First-principles data

CaO2(001) deposited on AlGaN2(010) [wurtzite (10-10)] by r²SCAN+rVV10 => work of separation W_sep 1.62 J/m², minimum atom–atom distance between film and substrate 1.50 Å, dipole-induced potential shift at the interface -0.41 eV
SnNb2O6(100) deposited on rhombohedral Ga2O3(01-12) by r²SCAN+rVV10 => work of separation W_sep 0.84 J/m², minimum atom–atom distance between film and substrate 2.21 Å, dipole-induced potential shift at the interface -0.17 eV
interface between Mo(110) and Ni2Si(101) (Co2Si type) by r²SCAN+rVV10 => work of separation W_sep 4.65 J/m², min(W_sep, 2γ_metal) 4.65 J/m², equilibrium wetting angle θeq 68 degrees, interface distance d_int 1.88 Å
interface between Cu(001) and Al2SiO5(101) (andalusite type) by r²SCAN+rVV10 (remark: this method failed a lab check: a work of adhesion's change between two substrates) => work of separation W_sep 0.84 J/m², min(W_sep, 2γ_metal) 0.84 J/m², equilibrium wetting angle θeq 126 degrees